*Ti(NH)F2 → *TiNF2 + *H on the N/Ti-terminated TiN(100) facet / r²SCAN+rVV10//rev-vdW-DF2 (remark: the same calculation in rev-vdW-DF2 missed its lab check) / Ea from the adsorbed reactant 1.16 eV
the reaction WO2F2* → WO2F* + F* on W(110) / optB88-vdW//rev-vdW-DF2 (remark: the same calculation in rev-vdW-DF2 missed its lab check) / Ea from the adsorbed reactant 0.75 eV / saddle-point energy with respect to the gaseous reactant -2.95 eV
the reaction MoO(OH)Cl2* → MoOCl2* + OH* on Si-terminated hexagonal MoSi2(10-11) / r²SCAN+rVV10//rev-vdW-DF2 (remark: the same calculation in rev-vdW-DF2 missed its lab check) / Ea from the adsorbed reactant 0.55 eV
the reaction CHC(O)CF(O)O* → CHCO* + OCFO* on Cu(111) / RPBE//rev-vdW-DF2 / Ea from the adsorbed reactant 0.57 eV
the reaction Pt(MeCp)(CH3)* → Pt(MeCp)* + CH3* on Pt(111) / rev-vdW-DF2 (remark: this method missed its lab check) / Ea from the adsorbed reactant 0.60 eV
the reaction AlHF* → AlH* + F* on Al-terminated Al3Ta(110) / rev-vdW-DF2 (remark: this method missed its lab check; the top lies below the separated reactants or products) / Ea from the adsorbed reactant 0.59 eV
the reaction CH2CH2CCCHCHC* → CHCH2CCCHCHC* + H* on Ir(211) / r²SCAN+rVV10//rev-vdW-DF2 (remark: the same calculation in rev-vdW-DF2 missed its lab check) / Ea from the adsorbed reactant 0.32 eV
dissociation of adsorbed CH3N into CH2N* and H* on Si-terminated CoSi2(111) / rev-vdW-DF2 (remark: this method missed its lab check) / Ea from the adsorbed reactant 0.68 eV
breakdown of Rh(C2H4)(CO)2 already adsorbed on Al/Rh-terminated RhAl(110) into Rh(CO)2* and C2H4* / r²SCAN+rVV10//rev-vdW-DF2 (remark: the same calculation in rev-vdW-DF2 missed its lab check) / Ea from the adsorbed reactant 0.67 eV
SiCl2SiCl3* dissociation to SiCl3* and SiCl2* on the silicon-terminated (021) surface of C49-phase TiSi2 (a < c < b setting) / rev-vdW-DF2 (remark: this method missed its lab check) / Ea from the adsorbed reactant 0.55 eV
*AlHF → *AlF + *H over Ru(0001) / r²SCAN+rVV10//rev-vdW-DF2 (remark: the same calculation in rev-vdW-DF2 missed its lab check) / Ea from the adsorbed reactant 0.05 eV
Br atom transfer from adsorbed SiBr4 to the Si-terminated (112) surface of tetragonal WSi2, leaving SiBr3* / optB88-vdW//rev-vdW-DF2 (remark: the same calculation in rev-vdW-DF2 missed its lab check) / Ea from the adsorbed reactant 0.31 eV / saddle-point energy with respect to the gaseous reactant -0.34 eV
the reaction CH3C(CH)CH* → CH3CCH* + CH* on Al/Ir-terminated IrAl(110) / rev-vdW-DF2 (remark: this method missed its lab check) / Ea from the adsorbed reactant 1.25 eV
the reaction MoO2(NH3)Cl* → MoO2(HCl)(NH2)* on Mo/N-terminated β-Mo2N(001) / rev-vdW-DF2 (remark: this method missed its lab check; only an estimate, as no saddle converged) / Ea from the adsorbed reactant 1.61 eV
the reaction SiH3N(CH3)2* → N(CH3)2* + SiH3* on Ni-terminated δ-Ni2Si(100) (axes b < a < c) / optB88-vdW//rev-vdW-DF2 (remark: the same calculation in rev-vdW-DF2 missed its lab check; it probably has a faster way to split) / Ea from the adsorbed reactant 0.89 eV / saddle-point energy with respect to the gaseous reactant -1.27 eV
the reaction Ru(CH3NC(CH3)NCH2)(Me-amd)(CO)2* → Ru(Me-amd)(CO)2* + CH3NC(CH3)NCH2* on Ru/Si-terminated CsCl-type RuSi(110), Me-amd: N,N'-dimethylacetamidinate / rev-vdW-DF2 (remark: this method missed its lab check) / Ea from the adsorbed reactant 0.93 eV
the reaction C2H5* → CH3CH* + H* on Al/Ni-terminated NiAl(110) / rev-vdW-DF2 (remark: this method missed its lab check) / Ea from the adsorbed reactant 0.78 eV
the reaction C2H5* → CH3* + CH2* on Si/Ti-terminated Ti5Si3(0001) / r²SCAN+rVV10//rev-vdW-DF2 (remark: the same calculation in rev-vdW-DF2 missed its lab check; run without spin, with rev-vdW-DF2's change with spin added; the program warned about an electronic state) / Ea from the adsorbed reactant 1.26 eV
the reaction SiHF* → SiF* + H* on Rh(111) / r²SCAN+rVV10//rev-vdW-DF2 (remark: the same calculation in rev-vdW-DF2 missed its lab check; the saddle is mainly another motion than the bond's breaking; the slab's lower magnetic state isn't used) / Ea from the adsorbed reactant 0.00 eV
the reaction SiCl3* → SiCl2* + Cl* on Ni/Si-terminated NiSi(010) (axes b < a < c) / RPBE//rev-vdW-DF2 / Ea from the adsorbed reactant 0.31 eV
dissociation of adsorbed CC(O)CCO into 2 adsorbed CCO on Mo(321) / optB88-vdW//rev-vdW-DF2 (remark: the same calculation in rev-vdW-DF2 missed its lab check) / Ea from the adsorbed reactant 1.05 eV
dissociation of adsorbed CH4 into CH3* and H* on Si-terminated NiSi2(111) / r²SCAN+rVV10//rev-vdW-DF2 (remark: the same calculation in rev-vdW-DF2 missed its lab check) / Ea from the adsorbed reactant 1.58 eV / saddle-point energy with respect to the gaseous reactant 1.46 eV
dissociation of adsorbed SiFI3 into SiFI2* and I* on Si-terminated Mo3Si(110) / optB88-vdW//rev-vdW-DF2 (remark: the same calculation in rev-vdW-DF2 missed its lab check; the barrier may be too low, as DFT didn't follow the whole path) / Ea from the adsorbed reactant 0.14 eV / saddle-point energy with respect to the gaseous reactant -2.22 eV
the reaction CH3CH2CH2* → CH3CHCH2* + H* on Al-terminated Al3Ti(110) / optB88-vdW//rev-vdW-DF2 (remark: the same calculation in rev-vdW-DF2 missed its lab check) / Ea from the adsorbed reactant 1.18 eV
the reaction CH2CHCH2* → CH2CHCH* + H* on Si-terminated IrSi(011) (axes b < a < c) / RPBE//rev-vdW-DF2 / Ea from the adsorbed reactant 1.26 eV
decomposition of adsorbed CH3CH(C)NC(CH3)O to adsorbed CH3C(O)N and adsorbed CH3CHC on the Co(0001) surface / rev-vdW-DF2 (remark: this method missed its lab check) / Ea from the adsorbed reactant 0.79 eV
loss of CH3 from Al(CH3)3* to give Al(CH3)2* + CH3* on Al-terminated θ-CuAl2(001) already covered by 4.1 CH3 per nm², periodic surface cell of 1.46 square nanometres / optB88-vdW//rev-vdW-DF2 (remark: the same calculation in rev-vdW-DF2 missed its lab check on clean surfaces' barriers; the surface itself rearranges; the saddle has no imaginary mode on a rigid slab) / Ea from the adsorbed reactant 0.43 eV
(CH3)2NNH2* dissociation into N(CH3)2* + NH2* on the nitrogen-terminated (10-11) surface of ε-TaN / rev-vdW-DF2 (remark: this method missed its lab check) / Ea from the adsorbed reactant 0.32 eV / saddle-point energy with respect to the gaseous reactant -1.74 eV
the reaction AlH3(N(CH3)3)* → AlH3* + N(CH3)3* on Al/Sc-terminated Al3Sc(111) / r²SCAN+rVV10//rev-vdW-DF2 (remark: the same calculation in rev-vdW-DF2 missed its lab check; it probably has a faster way to split) / Ea from the adsorbed reactant 0.76 eV / saddle-point energy with respect to the gaseous reactant -0.86 eV